Simulation summary

Y3Ga2InN6 (space group Cm) by MACE-MPA-0 (machine-learned potential) -> formation energy from the elements -0.76 eV atom⁻¹